Simulation summary

At the r²SCAN with spin–orbit coupling level, tetragonal Ga4Co5V (No. 123) shows a magnetic anisotropy constant of 0.069 MJ/m³ and a magnetic anisotropy energy of 0.010 meV per magnetic atom.
At the r²SCAN level, tetragonal HgLi4 (No. 87) shows a field gradient's asymmetry (Li) of 0.55, a field gradient Vzz (Hg) of 5.00 ×10²¹ V/m² and a field gradient's asymmetry (Hg) of 0.00.
At the r²SCAN level, La2IrZn3Ge4 (P-4m2) shows a quadrupole coupling size (Ir) of 91.2 MHz and a highest NQR line (Ir) of 45.6 MHz.
At the r²SCAN level, trigonal BiLiRbF6 (No. 163) shows a nearest neighbours (Li–F) of 2.05 Å, a nearest neighbours (Bi–F) of 2.14 Å and a nearest neighbours (Rb–F) of 2.83 Å.
At the r²SCAN level, NdPt3 (Pm-3m) shows a field gradient Vzz (Pt) of -12.6 ×10²¹ V/m² and a field gradient's asymmetry (Pt) of 0.00.
According to r²SCAN with spin–orbit coupling, Sr4ZrN4 (P-1) (remark: The undoped crystal's own electrons and holes change the coefficient by 10 μV/K or more up to 10¹⁸ per cm³ at 900 K, and the second set's often at heavier doping and lower temperature too. Those values hang on the gap, and on giving electrons and holes the same relaxation time. r2SCAN usually makes a gap too narrow. HSE06 gives these bands a gap of 1.76 eV) has a undoped carriers of each sign (600 K) of 4.4e+14 per cm³.
According to r²SCAN, non-crystalline SbTeSe (atomic ratio Sb:Te:Se = 33:22:45) has a static dielectric constant of 25.245.
At the r²SCAN with spin–orbit coupling level, monoclinic VRb3F6 (No. 12) shows a magnetic anisotropy constant of 0.0043 MJ/m³ and a magnetic anisotropy energy of 0.0050 meV per magnetic atom.
According to HSE06 with spin–orbit coupling, tetragonal AgBa2SbO6 (No. 87) has a undoped Seebeck coefficient (900 K) of -372 μV/K.
According to r²SCAN+U, rhombohedral PdCoO3 (No. 148) has an energy above hull of 48 meV/atom.
According to r²SCAN with HSE06 band edges, a K interstitial defect (K_i) in rhombohedral GaInZnO4 (No. 160) (in the growth that favours it most) has a formation energy with Fermi level in mid gap of 2.88 eV.
At the r²SCAN with spin–orbit coupling level, hexagonal BiAgSeS (No. 186) (remark: The undoped crystal's own electrons and holes change the coefficient by 10 μV/K or more up to 10¹⁹ per cm³ at 600 K and up to 10²⁰ at 900 K, and the second set's often at heavier doping and lower temperature too. Those values, of which some even have their sign reversed, hang on the gap, and on giving electrons and holes the same relaxation time. r2SCAN usually makes a gap too narrow. HSE06 gives these bands a gap of 0.85 eV) shows a undoped Seebeck coefficient (300 K) of -717 μV/K.
At the r²SCAN level, trigonal RhHgNaF6 (No. 163) shows a field gradient Vzz (Hg) of 4.47 ×10²¹ V/m² and a field gradient's asymmetry (Hg) of 0.00.
At the r²SCAN+U level, Bi2MnSnO6 (R3) shows a rms displacement at 298 K (Bi, c) of 0.082 Å, a rms displacement at 298 K (Bi, perpendicular to c) of 0.091 Å, a rms displacement at 298 K (Mn, c) of 0.089 Å, a rms displacement at 298 K (Mn, perpendicular to c) of 0.087 Å, a rms displacement at 298 K (Sn, c) of 0.074 Å and a rms displacement at 298 K (Sn, perpendicular to c) of 0.073 Å.
According to r²SCAN, Cu2InAlSe2S2 (P1) has a rms displacement at 298 K (S, a) of 0.096 Å, a rms displacement at 298 K (S, b) of 0.096 Å and a rms displacement at 298 K (S, c) of 0.095 Å.
At the r²SCAN with HSE06 band edges level, Nb on Mg's site in Mg2NbN3 (C2/c) (in the growth that favours it most) (remark: further charges may be stable) shows a formation energy with Fermi level at valence band top (charge +3) of -3.93 eV and a formation energy with Fermi level at valence band top (charge +2) of -2.27 eV.
According to r²SCAN, rhombohedral Cr2CoGeO6 (No. 146) has a Curie temperature of 140 K, a mean field temperature of 212 K, a magnon bandwidth of 45 meV, a spin wave stiffness of 158 meV Å² and an exchange stiffness of 1.9 pJ/m.
At the r²SCAN+rVV10 level, BaSrNiRh (R3m) shows a quadrupole coupling size (Sr) of 0.605 MHz, a highest NQR line (Sr) of 0.101 MHz, a field gradient Vzz (Ni) of -4.91 ×10²¹ V/m², a field gradient's asymmetry (Ni) of 0.00, a quadrupole coupling size (Ni) of 19.2 MHz and a highest NQR line (Ni) of 9.61 MHz.
According to r²SCAN+U, trigonal RhFeBaO6 (No. 149) has a rms displacement at 298 K (Ba, c) of 0.082 Å, a rms displacement at 298 K (Ba, perpendicular to c) of 0.105 Å, a rms displacement at 298 K (Fe, c) of 0.086 Å, a rms displacement at 298 K (Fe, perpendicular to c) of 0.070 Å, a rms displacement at 298 K (Rh, c) of 0.084 Å and a rms displacement at 298 K (Rh, perpendicular to c) of 0.068 Å.
According to r²SCAN with HSE06 band edges, an In interstitial (In_i) in rh-In2O3 (in the growth that favours it most) (remark: further charges may be stable) has a formation energy with Fermi level in mid gap of -1.21 eV.
At the r²SCAN level, orthorhombic Cd2MgS3 (No. 44) shows a hole polaron mass of 1.2 m_e.
According to r²SCAN with HSE06 band edges, Ti on the Zr site (Ti_Zr) in monoclinic Ti2ZrPb3O9 (No. 8) (in the growth that favours it most) (remark: Its formation energy is below zero at every Fermi level, so either the crystal takes up this defect in bulk, or a competing phase that would limit it isn't listed) has a formation energy with Fermi level in mid gap of -0.19 eV.
According to HSE, interstitial Al in zinc-blende AlAs (F-43m) has a transition level above valence band (+3/+1) of 0.88 eV and a transition level below conduction band (+3/+1) of 1.22 eV.
At the r²SCAN level, orthorhombic AlFeTi (No. 63) shows a universal anisotropy index of 0.92.
At the r²SCAN level, Ir-193 Mossbauer data on orthorhombic CoIr2Si (No. 63) shows a quadrupole splitting (Ir) of -0.58 mm/s, a field gradient Vzz (Ir) of -3.74 ×10²¹ V/m² and a field gradient's asymmetry (Ir) of 0.18.
According to r²SCAN, orthorhombic NbTiZr (No. 24) has a net moment of 0.0 μB per atom.
At the r²SCAN level, Ir-193 Mossbauer data on tetragonal Sn6Ir4Zr (No. 121) shows a quadrupole splitting (Ir) of -0.86 mm/s, a field gradient Vzz (Ir) of -5.49 ×10²¹ V/m² and a field gradient's asymmetry (Ir) of 0.25.
At the r²SCAN level, cubic OsSe2 (No. 205) shows a field gradient Vzz (Os) of -9.88 ×10²¹ V/m², a field gradient's asymmetry (Os) of 0.00, a quadrupole coupling size (Os) of 205 MHz and a highest NQR line (Os) of 103 MHz.
At the r²SCAN with HSE06 band edges level, Ba on the La site (Ba_La) in tetragonal ZnLa2BaO5 (No. 140) (in the growth that favours it most) (remark: further charges may be stable) shows a formation energy with Fermi level in mid gap of -0.49 eV.
At the r²SCAN with HSE06 band edges level, a Ge substitutional (Ge_C) in cubic diamond (C) (in the growth that favours it most) shows a formation energy with Fermi level in mid gap of 6.80 eV.
According to r²SCAN with spin–orbit coupling, tetragonal In2Co3Ta (No. 123) has a magnetic anisotropy constant of 0.15 MJ/m³ and a magnetic anisotropy energy of 0.028 meV per magnetic atom.
At the r²SCAN level, monoclinic AuAg3La6 (No. 11) shows a field gradient Vzz (Au) of 14.2 ×10²¹ V/m², a field gradient's asymmetry (Au) of 0.91, a quadrupole coupling size (Au) of 188 MHz and a highest NQR line (Au) of 106 MHz.